Compound, System, Method, Remark, Segregation energy from its most stable site in bulk Al3Sc (negative if bound) (mean per solute atom) [eV]
N at the asymmetric 35.4° grain boundary (1 -4 1)/(-11 -4 5) (Σ27) in L12 Al3Sc, "lowest arrangement found, 1.88 solute atoms per nm²", DFT-PBEsol, not checked against measurements; the solute changed the boundary's structure; a lower structure may exist, -1.23